Simulation summary

Compound, Space group, System, Functional, Lattice thermal conductivity κL in the c direction at room temperature from the phonon BTE with the r2SCAN functional [W m-1 K-1]
ZnGa2SnN4, #111, temperature: 300, r2SCAN, 75.01
CuBS, #160, temperature: 300, r²SCAN+D4, 27.28
GaAlF6, #148, temperature: 300, r2SCAN, 15.36
MgCd2ZnSb4, #7, temperature: 300, r2SCAN, 1.35
MgZnO2, #156, temperature: 300, r2SCAN, 34.85
AuGaO2, R-3m, temperature: 300, r2SCAN, 27.95
SrGe2As2, #105, temperature: 300, r2SCAN, 1.01
ZnGa2GeN4, Pmn21, "temperature: 300, grain: 20", r2SCAN, 94.22
CdAl2SiP4, #121, temperature: 300, r²SCAN+rVV10, 21.89
LuAgMgTe3, #160, temperature: 300, r2SCAN, 0.81
AlSbO4, Cmmm, temperature: 300, r2SCAN, 58.38
BaYbHf2O6, #31, temperature: 300, r2SCAN, 3.66